monoclinic InGaZnO4 in P2/m, monoclinic, Ga monovacancy neighboring a Zn-on-Ga antisite, no cation disorder, net spin moment per supercell 4 μB in charge state +2 and 3 μB in charge state +1 by HSE06 + one-dimensional multiphonon theory (remark: the same atoms are lower as another defect; such values missed their lab check badly, and real capture can be far faster) -> hole-capture cross section of the +1 charge state at 300 K, direct multiphonon process 8.1e-20 cm², hole-capture cross section of the +1 charge state at 150 K, direct multiphonon process 1.1e-21 cm², hole-capture cross section of the +1 charge state at 450 K, direct multiphonon process 6e-19 cm², hole trapping coefficient at 300 K via direct multiphonon emission, trap charge state +1 prior to capture 6.6e-13 cm³/s, local Arrhenius activation energy of the cross-section for capturing a hole at charge +1, near 300 K 0.14 eV
4H-SiC in P63mc, hexagonal, Zn dopant on a Si site, h Si site, moment 2 μB for q = 0 and 1 μB for q = -1, metastable structure for q = 0 and -1 by HSE06 + one-dimensional multiphonon theory (remark: the spin is unsure; the carrier changes its orbital on the way; from an extrapolated curve; other routes probably dominate; such values missed their lab check badly, and real capture can be far faster) -> hole-capture cross section of the -1 charge state at 300 K, direct multiphonon process 4.3e-15 cm², hole-capture cross section of the -1 charge state at 150 K, direct multiphonon process 6.1e-15 cm², hole-capture cross section of the -1 charge state at 450 K, direct multiphonon process 4.4e-15 cm², hole trapping coefficient at 300 K via direct multiphonon emission, trap charge state -1 prior to capture 3.9e-08 cm³/s, local Arrhenius activation energy of the cross-section for capturing a hole at charge -1, near 300 K 0.00 eV